- A15 Zr3Au: rMS-RPBEl density of electronic states g(E) within roughly 0.2 eV on either side of the Fermi level 0.979 states/eV per atom
- ε-iron: PBEsol+DMFT largest paramagnetic-state d-shell local moment at long times 0.313 μB, maximum instantaneous local moment of a d shell 1.855 μB, quasiparticle mass enhancement factor m*/m_b 1.546